First-principles data

| crystal | symmetry | system | theory | result |
|---|---|---|---|---|
| CrNi2 | P63/mmc | lattice fixed to that of CrRh2 | r²SCAN | average DOS within approximately ±0.2 eV of the Fermi level 1.185 states/eV per atom; electron spin polarization in an energy window around EF 22.43 %; maximum site-projected spin moment 2.889 μB |
| V4Mo3W | Fmmm | - | GGA-PBEsol | average DOS within approximately ±0.2 eV of the Fermi level 0.886 states/eV per atom |
| Mo2N | R-3m | at 2 gigapascals | GGA-PBEsol | average DOS within approximately ±0.2 eV of the Fermi level 0.559 states/eV per atom; average band velocity magnitude at EF 4.173 10⁵ m/s |
| FeNiSi8 | Cmmm | - | HSE | average DOS within approximately ±0.2 eV of the Fermi level 0.162 states/eV per atom |
| Ga3NPSb | P3m1 | +2.25% shear strain between [0001] and [11-20] | r²SCAN | average DOS within approximately ±0.2 eV of the Fermi level 0.146 states/eV per atom; total energy per atom referenced to zero strain 1.121 meV/atom; shear stress component 0.810 GPa |
| CoPdAg2In | P3m1 | - | mBEEF | average DOS within approximately ±0.2 eV of the Fermi level 0.474 states/eV per atom; electron spin polarization in an energy window around EF -20.60 %; maximum site-projected spin moment 2.042 μB |
| Sc3Ru2Ir | P4/mmm | - | r2SCAN+rVV10 | average DOS within approximately ±0.2 eV of the Fermi level 0.528 states/eV per atom |
| InBPAs | P3m1 | - | LDA | average DOS within approximately ±0.2 eV of the Fermi level 0.089 states/eV per atom; VRH shear modulus G 48.54 GPa; aggregate Young's modulus Y (VRH) 123.1 GPa; second-order elastic constant C11 139.9 GPa; second-order elastic constant C12 51.52 GPa; second-order elastic constant C13 46.86 GPa |
| MgSc2In | Fm-3m | - | r²SCAN | average DOS within approximately ±0.2 eV of the Fermi level 0.777 states/eV per atom; average band velocity magnitude at EF 2.714 10⁵ m/s; direction-averaged Drude plasma frequency 2.904 eV; orientationally averaged ρλ figure of merit 18.88 10⁻¹⁶ Ω m² |
| MgCoGe | P4/nmm | (001) plane strained biaxially by +1.5% | rev-vdW-DF2 | average DOS within approximately ±0.2 eV of the Fermi level 0.732 states/eV per atom; total energy per atom referenced to zero strain 3.470 meV/atom; direction-averaged in-plane stress σip (positive for tension) 2.225 GPa |
| Nb3Au2 | I4/mmm | - | BLYP | average DOS within approximately ±0.2 eV of the Fermi level 0.754 states/eV per atom |
| tetragonal MoO2 | - | - | GGA-PBEsol | average DOS within approximately ±0.2 eV of the Fermi level 0.548 states/eV per atom; electron spin polarization in an energy window around EF 36.63 % |